Computed values

Calculations on ordered MnS₀.₅Te₀.₅ (No. 11) (-0.8% uniaxial strain along [001]) with DFT-PBE yield a net magnetic moment μ of 0.00 μB/atom.

Calculations on K2Na4Mn3O6 (C2/c) with DFT-r2SCAN yield a net magnetic moment μ of 0.00 μB/atom.

With DFT-PBE, we obtain for BiVO₂Se₂ (No. 65) a net magnetic moment μ of 0.11 μB/atom.

With DFT-PBEsol, we obtain for VFeB (No. 189) (remark: doubtful) a net magnetic moment μ of 0.11 μB/atom.

Calculations on Ni (Fm-3m) with DFT-PBE yield a net magnetic moment μ of 0.61 μB/atom. In experiments on it, the saturation moment per atom is 0.6 μB (fcc).

Calculations on MgCuW₂O₈ (No. 3) with DFT-PBEsol yield a net magnetic moment μ of 0.08 μB/atom.

With DFT-r2SCAN, we obtain for HfVO4 (P21) (+3% biaxial strain in the (010) plane) a net magnetic moment μ of 0.17 μB/atom.

Calculations on Ca₂VNbO₆ (No. 123) with DFT-r2SCAN yield a net magnetic moment μ of 0.18 μB/atom.

With vdW-DF-cx, we obtain for PbRuS4 (Cmmm) a net magnetic moment μ of 0.00 μB/atom.

Calculations on BaLa₂FeO₆ (No. 148) with DFT (LDA) yield a net magnetic moment μ of 0.20 μB/atom.

With DFT (LDA), we obtain for Hg₄Cr₂As₃I₃ (No. 6) (-1.5% biaxial strain in the (100) plane) a net magnetic moment μ of 0.66 μB/atom.

Calculations on MnPS3 (C2/m) (+1.8% shear strain between [010] and [100]) with rev-vdW-DF2 yield a net magnetic moment μ of 0.00 μB/atom.